Simulation summary

Formula & Symmetry & System & Method & Remark & Result \\
\hline
CsCl-type InY & - & after r2SCAN structural relaxation & HSE06 + Boltzmann transport with a constant relaxation time & the same calculation in r2SCAN missed its lab check on Hall coefficients for a constant mean free path & ordinary Hall coefficient R_0 in the weak-field limit at 295 K (negative for electron-like carriers) -9.66 ×10⁻¹⁰ m³/C \\
C15 Pd2Ca & - & after r2SCAN structural relaxation & r²SCAN+SOC + Boltzmann transport with a constant relaxation time & the same calculation in r2SCAN missed its lab check on Hall coefficients for a constant mean free path & ordinary Hall coefficient R_0 in the weak-field limit at 295 K (negative for electron-like carriers) -0.414 ×10⁻¹⁰ m³/C \\
LuCuSn & P63/mmc & r2SCAN structure & LAK + Boltzmann transport with a constant relaxation time & the same calculation in r2SCAN missed its lab check on Hall coefficients for a constant mean free path; the mean Hall coefficient's sign depends on the scattering that is assumed & ordinary R_H (B ∥ a, B → 0, 295 K) 2.29 ×10⁻¹⁰ m³/C; low-field ordinary R_H (295 K, H ∥ c) 3.95 ×10⁻¹⁰ m³/C; orientation-averaged normal Hall coefficient at 295 K (low field, negative for n-type conduction) 2.84 ×10⁻¹⁰ m³/C \\
Li2Ga & Cmcm & r2SCAN structure, axes c < a < b & PBEsol + Boltzmann transport with a constant mean free path & the same calculation in r2SCAN missed its lab check; a component's sign depends on the scattering that is assumed & ordinary R_H (B ∥ a, B → 0, 295 K) 3.14 ×10⁻¹⁰ m³/C; ordinary R_H at 295 K (H ∥ b, low-field limit, negative if electron-like) 1.78 ×10⁻¹⁰ m³/C; low-field ordinary R_H (295 K, H ∥ c) -0.435 ×10⁻¹⁰ m³/C; orientation-averaged normal Hall coefficient at 295 K (low field, negative for n-type conduction) 1.50 ×10⁻¹⁰ m³/C \\